Computed values

GGA-PBEsol run on TaNb3Bi4 [#5] finished: enthalpy of mixing ΔH_mix from the I41md end members NbBi and TaBi = -1.459 meV per atom